First-principles data

According to r²SCAN+rVV10, GeIr$_2$Te$_3$ [P2$_1$] has a net magnetization of 0.00 μB/atom. At the an independent-particle absorption spectrum (r²SCAN+U, shifted to HSE06's gap) level, MnPdO$_4$ [Fdd2] (gap: HSE06, wavelength: 193, thickness: 500) shows a theoretical blueshift of the optical absorption onset from the electronic band gap of 0.32 eV, a n at 193 nm of 1.86 and a Δn(193 nm) of 0.036.